Computed values

Task: estimate the DFT (r2SCAN) result for monoclinic Ca3HfZr2N6 (space group C2/m, #12).
Answer: elastic constant (C46) 14.5 GPa